First-principles data

With AM05, we obtain for an In atom occupying a Mg lattice site (In<sub>Mg</sub>) in Mg<sub>3</sub>RhPd<sub>2</sub>Ga<sub>3</sub> (space group P-62m, no. 189) (1 in 9) (remark: doubtful: it includes the strain energy of another functional's geometry) an energy of substitution of 0.33 eV.

Calculations on Nb5Pt4Cu (space group P4/mmm) with HSE06 yield a calculated E<sub>g</sub> of 0.00 eV.